Computed values

- low-density non-crystalline InGaZnO$_{4}$ (mass density 4.75 g/cm³), In atom (neighbours O at 2.07, 2.16, 2.16, 2.25 and 2.25 Å; nearest metal Ga at 2.97 Å; 2.15 Å from the defect) at an O vacancy (charge +1; the missing O was bonded to 3 In; nearest metals In at 1.8 Å, In at 2.0 Å, In at 2.2 Å, Zn at 3.2 Å and Zn at 3.4 Å): LAK on r2SCAN geometries (remark: a learned potential made the glass; this form is never the stable one in HSE06) net s spin on the atom (in its PAW sphere) 0.003 electrons, net p spin on the atom (in its PAW sphere) 0.002 electrons, net d spin on the atom (in its PAW sphere) 0.005 electrons